When tetragonal zirconia is calculated with PET-OMat-S (machine-learned potential), the arithmetic mean of the Voigt and Reuss shear moduli is 58.31 GPa, the VRH-averaged elastic modulus E is 156.9 GPa, the single-crystal elastic constant C11 is 348.4 GPa, the single-crystal elastic constant C12 is 207.1 GPa, the single-crystal elastic constant C13 is 55.65 GPa and the single-crystal elastic constant C33 is 256.1 GPa. Experimentally, it has a Young's modulus of 207 GPa (tetragonal, ceramic). Experimentally, ZrO2 (monoclinic, P21/c) has a shear modulus of 97 GPa (polycrystal, extrapolated to zero porosity).